{"compound": "zinc-blende ZnS", "space_group": "F-43m", "system": "Cl on S's site next to a vacancy of Zn, in its lowest form at each charge", "method": "DFT-HSE06", "remark": "not checked against measurements", "elastic dipole P at charge -1, Fermi level at the valence band maximum, with P_ij = P δ_ij (positive for expansion of the host) [eV]": -1.8}
{"compound": "zinc-blende gallium arsenide", "system": "Mo incorporated on the Ga sublattice (MoGa), lowest-energy structure taken separately for each charge", "method": "DFT-r2SCAN", "elastic dipole P at charge +1, Fermi level at the valence band maximum, with P_ij = P δ_ij (positive for expansion of the host) [eV]": 2.4}
{"compound": "zinc-blende ZnSe", "system": "Se vacancy (VSe), lowest-energy structure taken separately for each charge", "method": "DFT-HSE06", "remark": "not checked against measurements", "elastic dipole P at charge +2, Fermi level at the valence band maximum, with P_ij = P δ_ij (positive for expansion of the host) [eV]": 9.6}